DFT results

SrSn2Ge2 (space group P-3m1)
functional: r²SCAN
ρλ along the c-axis: 127.0 10⁻¹⁶ Ω m²

WMn2Pt (space group P4/mmm), +1.6% uniaxial strain along [110]
functional: DFT-LDA
volume: 12.7 Å³/atom

tetragonal NaFeI<sub>4</sub> (space group I-4)
functional: DFT-LDA
largest atomic spin magnetic moment: 3.395 Bohr magnetons

rhombohedral CaIrGe<sub>2</sub> (space group R-3m)
functional: HSE
computed energy gap: 0.00 eV

orthorhombic Cd<sub>4</sub>SSe<sub>2</sub>Te (space group Pmm2)
functional: DFT-LDA
remark: without LO-TO splitting
highest-frequency Γ mode without LO–TO splitting: 269 cm^-1

tetragonal NaLiIn<sub>2</sub>Te<sub>4</sub> (space group I-4), +4.5% shear strain between [001] and [100]
functional: r²SCAN
total energy per atom referenced to zero strain: 2.950 meV per atom
shear component of the stress tensor: 0.584 GPa

orthorhombic Mg<sub>2</sub>Sn<sub>4</sub>S<sub>5</sub>Se (space group Pmm2)
functional: BEEF-vdW
remark: doubtful: the gap is so narrow that the bands may be inverted
m<sub>e</sub>*: 0.27 mₑ

Cu2TlAlS3Se (space group P1)
functional: GGA-PBEsol
remark: doubtful: the gap is so narrow that the bands may be crossed or inverted
computed energy gap: 0.08 eV

CaCo2Si2N (space group I4/mmm)
functional: PBEsol+DMFT
computed energy gap: 0.00 eV

B5N3PAs (space group Imm2)
functional: GFN1-xTB (tight binding)
computed energy gap: 1.82 eV

MgCd4Se5 (space group I-4m2)
functional: BEEF-vdW
remark: without LO-TO splitting
highest-frequency Γ mode without LO–TO splitting: 290 cm^-1

orthorhombic Ta<sub>3</sub>NbW<sub>2</sub>Ag<sub>2</sub> (space group Pmm2), on the lattice of Ta3NbW2Ru2
functional: HISS+SOC
computed energy gap: 0.00 eV